Simulation summary

When CuZn₂AlS₄ (space group I4̄2m) is calculated with r2SCAN+rVV10, the formation energy is -0.97 eV/atom.
When AgP₂ (space group P2₁/c) is calculated with r2SCAN, the formation energy is -0.05 eV/atom. In experiments on it, the formation enthalpy is -11 kcal/mol (298 K).
When AgZn2InTe4 (space group I-42m) is calculated with r2SCAN, the formation energy is -0.46 eV/atom.
When AcGe₂ (space group I4₁/amd) is calculated with r2SCAN, the formation energy is -0.71 eV/atom.
We ran r2SCAN on La₂In₃Ge₃ (space group Cm) (nonmagnetic calculation) and found that its formation energy is -0.51 eV/atom.
We ran r2SCAN on LiAuBi (space group F4̄3m) and found that its formation energy is -0.40 eV/atom.
When Cu4NiS4 (space group I-42m) is calculated with r2SCAN, the formation energy is -0.29 eV/atom.
We ran r2SCAN on Cd₄SeS₃ (space group Pmn2₁) and found that its formation energy is -0.80 eV/atom.
We ran r2SCAN on Ta4Ga2C (space group Pbam) and found that its formation energy is -0.38 eV/atom.
We ran r2SCAN+rVV10 on Bi₇Ti₄NbO₂₁ (space group C2) and found that its formation energy is -2.31 eV/atom.
When ScHfSbO₆ (space group P312) is calculated with r2SCAN, the formation energy is -2.85 eV/atom.
When Ba₂Zr₇O₁₆ (space group R3̄) is calculated with HSE06, the formation energy is -3.50 eV/atom.
When LiHfSe₂ (space group P3̄m1) is calculated with r2SCAN, the formation energy is -1.47 eV/atom.
When MoZn6 (space group Fm-3m) is calculated with r2SCAN, the formation energy is -0.04 eV/atom.
When Sr₃In₃Ga₂ (space group Cmcm) is calculated with r2SCAN, the formation energy is -0.57 eV/atom.
When chalcopyrite AgInSe₂ (space group I4̄2d) (nonmagnetic calculation) is calculated with r2SCAN+rVV10, the formation energy is -0.50 eV/atom. In the lab, AgInSe2 (I-42d) shows a formation enthalpy of -241.8 kJ/mol.
When Ag₂SnTe₂Se (space group Cmc2₁) is calculated with r2SCAN+rVV10, the formation energy is -0.15 eV/atom.
We ran r2SCAN on TiNb₂O₆ (space group P321) and found that its formation energy is -2.92 eV/atom.
When Na₂MgSn₂S₆ (space group C2/m) is calculated with HSE06, the formation energy is -0.94 eV/atom.
We ran HSE06 on InP₃O₉ (space group Cc) and found that its formation energy is -2.18 eV/atom.
When LuWO4 (space group P2/c) is calculated with r2SCAN+U, the formation energy is -2.95 eV/atom.
We ran r2SCAN+rVV10 on Al₂SbAs (space group I4̄2d) and found that its formation energy is -0.40 eV/atom.
When rhombohedral PbNb₂O₆ (space group R3m) is calculated with HSE06, the formation energy is -2.44 eV/atom.
We ran rev-vdW-DF2 on Ba2CuGa (space group R3m) and found that its formation energy is -0.25 eV/atom.
We ran r2SCAN on NbW₂Mo₈ (space group C2/m) and found that its formation energy is -0.04 eV/atom.
When Mg₂MnTiO₅ (space group Ima2) is calculated with r2SCAN+U, the formation energy is -2.82 eV/atom.
When Sr3Al2Si2 (space group Immm) is calculated with r2SCAN, the formation energy is -0.48 eV/atom.
When Ag₂GaBO₄ (space group I4̄) is calculated with r2SCAN+rVV10, the formation energy is -1.51 eV/atom.
When LiNb₂O₅ (space group P1̄) is calculated with r2SCAN, the formation energy is -2.74 eV/atom.
We ran PBEsol on Tl₃O₄ (space group Fd3̄m) and found that its formation energy is -0.70 eV/atom.
When PbAs₂O₆ (space group P3̄1m) is calculated with r2SCAN, the formation energy is -1.39 eV/atom.
When Ca₃W₂O₉ (space group R3̄c) is calculated with HSE06, the formation energy is -2.67 eV/atom.